{"formula": "NbS", "sg": "P-6m2, #187", "xc": "r2SCAN meta-GGA", "D(E) averaged from about 0.4 eV below to about 0.4 eV above EF [states/eV per atom]": 0.575, "Voigt–Reuss–Hill shear modulus [GPa]": 106.7, "Hill Young's modulus EH [GPa]": 269.3, "C11 [GPa]": 299.8, "C12 [GPa]": 113.6, "C13 [GPa]": 124.8}